First-principles data

Ga<sub>4</sub>N<sub>2</sub>PAs [P3m1], uniaxially strained by +1.5% along [0001] / PBE / average strain perpendicular to the loading direction: -0.343 %
TaVO<sub>5</sub> [I4mm] / AM05 (remark: doubtful: it includes the strain energy of another functional's geometry) / formation energy per atom: -2.44 eV atom⁻¹